In experiments on Ga2O3 (C2/m), a = 4.982, c = 13.433 Å (298 K, on the paper's own axes). In experiments on unstrained Ga2O3 (β, C2/m), the density is 5.96 g/cm³. Within r2SCAN meta-GGA, beta-Ga2O3 (C2/m) (-3% biaxial strain in the (001) plane) is found to have a lattice parameter a of 11.91 Å, a cell parameter along the b axis of 2.957 Å, a lattice parameter c of 5.949 Å, a calculated density of 6.114 g cm⁻³, an average nearest-neighbor distance of 1.853 Å and a shortest Ga–X distance (X in the first shell) of 1.827 Å.